Simulation summary

| Formula | Space group | Case | Functional | Remark | Result | experiment |
|---|---|---|---|---|---|---|
| Al2Ni4Ti3 | P-3m1 | - | DFT (PBEsol) | - | line resistivity at 8 nm linewidth and 300 K (square cross-section) 137.0 μΩ·cm | - |
| LuGaO3 | P63cm | - | DFT (r2SCAN) | - | electron DOS mass 0.37 m_0; hole density-of-states effective mass 11.10 m_0; smallest splitting between the lowest and next conduction bands near the conduction band minimum 1.07 eV; m*_e along the lightest axis 0.37 m_0; maximum directional electron effective mass 0.41 m_0; magnitude of the exchange splitting of the conduction band edge 0.00 eV | - |
| GaMgF5 | C2221 | - | r²SCAN0 | - | atomic volume 10.8 Å³ per atom | - |
| ZnNb4Si | P4/mcc | - | anisotropic Eliashberg theory in r²SCAN | - | r2SCAN superconducting critical temperature from the anisotropic Eliashberg equations with any spin–orbit coupling (SOC) correction applied 2.3 K | - |
| Sc5N4 | C2/m | - | DFT (r2SCAN) | - | atomic volume 12.8 Å³ per atom | - |
| IrSc4Te | Pnma | - | r²SCAN+rVV10 | - | formation energy per atom -0.91 eV atom⁻¹ | - |
| tetraindium triselenide (In4Se3) | Pnnm | gap: HSE06, wavelength: 589, thickness: 500 | r²SCAN+rVV10 with independent particles and HSE06's gap, at long wavelengths | - | static refractive index in the independent-particle approximation 3.54; Δn(ω→0) in the IPA 0.583 | - |
| MnNiSb2O6 | C2/c | - | r²SCAN+U | - | calculated smallest direct gap 0.67 eV | - |
| TaZr3C4 | Pm-3m | - | DFT (r2SCAN) | - | unscreened plasma frequency ω_p from the r²SCAN functional 5.06 eV; ρ(300 K) for 8 nm × 8 nm wire from r2SCAN 29.0 μΩ·cm; Ziman resistivity ρ_e-ph at T = 77 K (r²SCAN) 2.17 μΩ·cm; τ_Drude (300 K, r2SCAN) 9.4 fs; temperature coefficient of the phonon-limited resistivity at room temperature in r2SCAN 0.452 % per K; ρ_max/ρ_min over crystal directions in r2SCAN 1.00 | - |
| Si3As4 | P-43m | - | hybrid DFT (HSE06) | - | κ_L along the highest-κ_L direction (BTE, HSE06, 300 K) 19.18 W m⁻¹ K⁻¹ | - |
| Ga2Ag2TeSe3 | C2 | - | AMSET without the carriers' screening of phonons (r²SCAN's bands fitted to HSE06's, with spin-orbit coupling) | - | AMSET-calculated hole mobility μ_h at 600 K 22 cm²/(V s); AMSET power factor S²σ at optimal hole doping at 600 K 8.7 μW/(cm K²); AMSET thermopower at 600 K for 10¹⁹ cm⁻³ hole doping 359 uV/K; peak p-type ZT at 600 K with an assumed lattice thermal conductivity 0.37; AMSET-calculated p-type mobility at 600 K along the axis with the second-highest mobility 21 cm²/(V s); polar optical phonon scattering rate of holes in the pure crystal at 600 K 109.1 per ps | - |
| (0001) CuSb3 surface | R-3m | - | r²SCAN+rVV10 | - | specific surface energy 0.56 J/m^2 | - |
| IrFe2 | Cmcm | - | DFT (r2SCAN) | - | net magnetization 2.34 μB per atom | - |
| (0001) Nb4Ba5O15 surface | P-3m1 | - | DFT (r2SCAN) | - | ionization energy 5.09 eV | - |
| Al7ZnSr2 | P4mm | - | DFT (r2SCAN) | - | atomic volume 21.6 Å³ per atom | - |
| Bi4Au3La3 | I-43d | - | hybrid DFT (HSE06) | - | frequency of the highest optical mode at Γ calculated with the HSE06 hybrid functional, neglecting LO–TO splitting 132 1/cm; HSE06 integrated intensity of the strongest infrared band 723 km/mol per formula unit; total IR intensity per unit volume (HSE06) 3.37 km/mol per Å³; fraction of the total IR intensity in the strongest line (HSE06) 77 %; frequency ω of the mode with the highest IR intensity at the HSE06 level 111 1/cm | - |
| CaAl2O4 | P21 | - | r²SCANh | - | calculated smallest direct gap 5.97 eV; calculated density 2.96 g/cm^3; energy above the lowest-energy combination of other phases 18 meV atom⁻¹ | CaAl2O4 (monoclinic, P21/c): density = 2.98 g/cm³ (298 K) |
| Zr3Y4O12 | P-1 | - | AMSET without the carriers' screening of phonons (r²SCAN's bands fitted to HSE06's, with spin-orbit coupling) | - | relative contribution of polar optical phonons to electron scattering in the pure crystal at 900 K 98 %; AMSET n-type PF_best/PF_worst at 900 K and the optimal doping for the best axis 2.2; AMSET power factor at 900 K and optimal electron doping along the most favourable axis 2.0 μW/(cm K²); electrical conductivity σ calculated with AMSET for 10¹⁹ cm⁻³ electron doping at 900 K 1 S/cm; electron mobility at n = 10¹⁹ cm⁻³ and 900 K (AMSET) 1 cm²/(V s) | - |
| langasite-type STGS | - | - | hybrid DFT (HSE06) | - | formation energy per atom -2.78 eV atom⁻¹ | - |
| GaIn7P8 | F-43m | - | Boltzmann equation in r²SCAN+rVV10 | - | max-to-min anisotropy ratio of the phonon thermal conductivity at room temperature from r²SCAN BTE calculations 1.00; lowest directional κ_L at room temperature (r2SCAN, phonon BTE) 42.55 W m⁻¹ K⁻¹; mean fractional phonon linewidth at room temperature from r²SCAN Boltzmann transport calculations 0.28 %; average κ_L at room temperature (BTE, r2SCAN) 42.55 W m⁻¹ K⁻¹ | - |
| ScSbTe3 | R3m | - | r²SCAN+rVV10 | - | bulk elastic modulus 33 GPa | - |
| MgBeSe2 | Pna21 | carriers: electrons | full matrix elements in PBEsol, on HSE06's bands | - | electron mobility calculated with full electron–phonon matrix elements 410 cm²/(V s) | - |
| ZrHfC2 | P4/mmm | - | Ziman's formula (on r²SCAN's electron-phonon coupling, with PBEsol's spin-orbit correction) | - | d ln ρ_e-ph/dT at room temperature (r2SCAN, SOC-corrected where applicable) 0.508 % per K | - |
| TaTiLuO6 | P21/c | - | r²SCANh | - | calculated band gap 4.86 eV | - |
| Ga2Ag2Se3S | C2 | - | r²SCANh | without LO-TO splitting | top zone-centre optical mode 347 1/cm | - |
| SiPN3 | P21 | - | Boltzmann equation in the hybrid HSE06 | - | HSE06 BTE fraction of phonon thermal conductivity arising from intermode tunneling at room temperature 0.11 %; max/min LTC anisotropy at room temperature (DFT-HSE06 + BTE) 1.14; lattice thermal conductivity along the least conductive direction at room temperature (BTE, HSE06) 104.77 W m⁻¹ K⁻¹; average fractional linewidth Γ/ω at room temperature from the HSE06 phonon BTE 0.33 %; directionally averaged HSE06 κ_L at room temperature 112.2 W m⁻¹ K⁻¹ | - |
| Hg2AgBSe4 | I-4 | - | r²SCANh | - | calculated smallest direct gap 0.62 eV; calculated density 7.23 g/cm^3; energy above the lowest-energy combination of other phases 41 meV atom⁻¹ | - |
| BiMg2O6P | Cmcm | - | DFT (r2SCAN) | - | formation energy per atom -2.50 eV atom⁻¹ | - |
| (211) Fe17Mn12 surface | I-43m | - | DFT (r2SCAN) | - | specific surface energy 1.98 J/m^2 | - |
| VMgO3 | Cmcm | temperature: 300, mass of: O, mass: 64.0 | Boltzmann equation in r²SCAN+U, with O's mass set to 64 | without scattering by spins | directionally averaged κ_L at room temperature from the r2SCAN+U phonon BTE with one element's mass altered 8.19 W m⁻¹ K⁻¹; lattice thermal conductivity along the most conductive direction at room temperature from the Boltzmann transport equation (r2SCAN+U, atomic mass of one element changed) 10.03 W m⁻¹ K⁻¹; lattice thermal conductivity along the least conductive direction at room temperature (BTE, r2SCAN+U, atomic mass of one element modified) 6.48 W m⁻¹ K⁻¹; max/min anisotropy of κ_lat at room temperature from the r2SCAN+U phonon BTE with mass substitution on one element 1.55; directionally averaged lattice thermal conductivity of the isotopically pure crystal at room temperature from the Boltzmann transport equation using r²SCAN+U, with an altered atomic mass for one element 8.23 W m⁻¹ K⁻¹; lattice thermal conductivity along the a axis at room temperature from the Boltzmann transport equation using r²SCAN+U, with the mass of one element altered 8.05 W m⁻¹ K⁻¹ | - |
| AgPt | P-6m2 | - | DFT (r2SCAN) | - | net magnetization 0.00 μB per atom | - |
| CeMgCu2 | P63/mmc | - | DFT (r2SCAN) | the magnetic order is undecided | net magnetization 0.00 μB per atom | - |